Computed values

formula & space group & system & theory & remark & lowest principal value of the saddle's elastic dipole less the ground state's orientation average (positive if it expands the crystal) [eV] & middle principal value of the saddle's elastic dipole less the ground state's orientation average (positive if it expands the crystal) [eV] & highest principal value of the saddle's elastic dipole less the ground state's orientation average (positive if it expands the crystal) [eV] \\
\hline
4H-CSi & - & Cr_{i} diffusion, path: the lowest for long-range travel within one plane, charge +1 & DFT-r2SCAN & a change of spin could lower the barrier; the supercell may bias an open shell's anisotropy; not checked against measurements & -1.4 & 5.1 & 32.1 \\
cubic BAs & F-43m & He migration by the interstitial mechanism, path: the lowest for long-range travel, charge 0 & DFT-HSE06 & not checked against measurements & -4.6 & 5.3 & 5.3 \\
alpha-quartz GeO2 & P3121, trigonal & S_{i} diffusion, path: the lowest for long-range travel along one line, charge 0 & DFT-HSE06 & a rival form or path lies close; not checked against measurements & -3.9 & -3.6 & 0.8 \\
monoclinic ZrO2 & P21/c & Ta migration by the interstitial mechanism, path: the lowest for long-range travel along one line, charge +2 & DFT-PBEsol & a rival form or path lies close; the supercell may bias an open shell's anisotropy; not checked against measurements & -10.0 & 6.9 & 19.0 \\
wurtzite BeO & P63mc & C migration by the vacancy mechanism, path: the lowest for long-range travel within one plane, on O's site, paired with a vacancy of O, charge -2 & DFT-PBEsol & a rival form or path lies close; not checked against measurements & 0.2 & 9.0 & 16.2 \\
rutile O2Sn & P42/mnm, tetragonal & Au_{i} diffusion, path: the lowest for long-range travel along one line, charge +1 & DFT-PBEsol & not checked against measurements & -3.9 & -3.9 & -1.4 \\
sinoite (N2OSi2) & - & Ni_{i} diffusion, path: the lowest for long-range travel along one line, charge 0 & DD-r2SCAN & a rival form or path lies close; not checked against measurements & 0.6 & 2.6 & 4.4 \\
α-Al2O3 & R-3c, rhombohedral & Co_{i} diffusion, path: the lowest for long-range travel along one line, charge +3 & DFT-HSE06 & a change of spin could lower the barrier; the supercell may bias an open shell's anisotropy; not checked against measurements & 7.0 & 10.0 & 10.9 \\